DFT results

r2SCAN gives an O atom (bonded to 1 In, 1 Ga and 1 Zn; 3.59 Å from the defect) at interstitial H (charge -1; as a hydroxyl; nearest metals Ga at 2.3 Å, Ga at 2.3 Å, Zn at 2.4 Å, Zn at 2.5 Å and In at 3.2 Å) in amorphous InGaZnO4 cooled from the melt at 270 K/ps (remark: such values missed their lab check; a learned potential made the glass; metals trap two of the electrons, and in HSE06 such forms are almost never as stable as charge +1; includes a lasting rearrangement of the glass) a quadrupole coupling C_Q of ¹⁷O of 3.98 MHz and a field-gradient asymmetry η of 0.86.